{"compound": "LiSrAgGeS4", "space_group": "I-4", "method": "r2SCAN", "mean Bader basin volume V_Bader of Li [Å3]": 3.8, "mean Bader basin volume V_Bader of Ag [Å3]": 21.9, "mean Bader basin volume V_Bader of Sr [Å3]": 19.4, "mean Bader basin volume V_Bader of Ge [Å3]": 12.2, "mean Bader basin volume V_Bader of S [Å3]": 29.2}
{"compound": "calcium squarate", "space_group": "I4_1/amd", "method": "r2SCAN", "mean Bader basin volume V_Bader of Ca [Å3]": 12.5, "mean Bader basin volume V_Bader of C [Å3]": 9.0, "mean Bader basin volume V_Bader of O [Å3]": 17.5}
{"compound": "CaHf2Pd3", "space_group": "P4/mmm", "method": "r2SCAN", "mean Bader basin volume V_Bader of Ca [Å3]": 14.7, "mean Bader basin volume V_Bader of Hf [Å3]": 13.9, "mean Bader basin volume V_Bader of Pd [Å3]": 25.3}
{"compound": "NaNO2", "space_group": "Imm2", "method": "r2SCAN", "mean Bader basin volume V_Bader of Na [Å3]": 8.6, "mean Bader basin volume V_Bader of N [Å3]": 11.1, "mean Bader basin volume V_Bader of O [Å3]": 16.1}
{"compound": "Pt3Cu2Zn4", "space_group": "C2/m", "method": "r2SCAN", "mean Bader basin volume V_Bader of Pt [Å3]": 18.8, "mean Bader basin volume V_Bader of Cu [Å3]": 11.4, "mean Bader basin volume V_Bader of Zn [Å3]": 11.0}
{"compound": "Ba3Fe2ScO9", "space_group": "P-3m1", "method": "r2SCAN+U", "mean Bader basin volume V_Bader of Ba [Å3]": 20.4, "mean Bader basin volume V_Bader of Fe [Å3]": 6.9, "mean Bader basin volume V_Bader of Sc [Å3]": 8.2, "mean Bader basin volume V_Bader of O [Å3]": 12.2}
{"compound": "BaAg(SeO4)2", "space_group": "P-1", "method": "r2SCAN", "mean Bader basin volume V_Bader of Ag [Å3]": 15.5, "mean Bader basin volume V_Bader of Ba [Å3]": 24.2, "mean Bader basin volume V_Bader of Se [Å3]": 8.4, "mean Bader basin volume V_Bader of O [Å3]": 15.0}
{"compound": "YSc2Ga9", "space_group": "P4/mmm", "method": "r2SCAN", "mean Bader basin volume V_Bader of Y [Å3]": 14.9, "mean Bader basin volume V_Bader of Sc [Å3]": 11.3, "mean Bader basin volume V_Bader of Ga [Å3]": 19.4}
{"compound": "RbLiSnCl4", "space_group": "P2_1/m", "method": "r2SCAN+rVV10", "mean Bader basin volume V_Bader of Rb [Å3]": 28.9, "mean Bader basin volume V_Bader of Li [Å3]": 3.3, "mean Bader basin volume V_Bader of Sn [Å3]": 23.6, "mean Bader basin volume V_Bader of Cl [Å3]": 33.9}
{"compound": "Sr7SnP6", "space_group": "Ibam", "method": "r2SCAN+rVV10", "mean Bader basin volume V_Bader of Sr [Å3]": 22.3, "mean Bader basin volume V_Bader of Sn [Å3]": 22.8, "mean Bader basin volume V_Bader of P [Å3]": 43.2}
{"compound": "CaLaFe2O6", "space_group": "Pmn2_1", "method": "r2SCAN+U", "mean Bader basin volume V_Bader of Ca [Å3]": 11.6, "mean Bader basin volume V_Bader of La [Å3]": 17.0, "mean Bader basin volume V_Bader of Fe [Å3]": 7.0, "mean Bader basin volume V_Bader of O [Å3]": 12.1}
{"compound": "ZrRu3Ga2", "space_group": "P-3m1", "method": "r2SCAN", "mean Bader basin volume V_Bader of Zr [Å3]": 11.7, "mean Bader basin volume V_Bader of Ru [Å3]": 17.4, "mean Bader basin volume V_Bader of Ga [Å3]": 12.2}